First-principles data

r²SCAN with HSE06 band edges run on YAl3N4 [Cm], interstitial Na, an ordered alloy (remark: a lower state may be missing; a further charge may be stable) finished: upper limit of the stable charge-state range = 1 e, lower end of the stable charge-state range = 0.00 e
r²SCAN+rVV10//rev-vdW-DF2 run on the reaction CH3COH* → CH3CO* + H* on Rh(111) (remark: the same calculation in rev-vdW-DF2 missed its lab check; the slab's lower magnetic state isn't used) finished: transition-state energy relative to the adsorbed reactant = 0.50 eV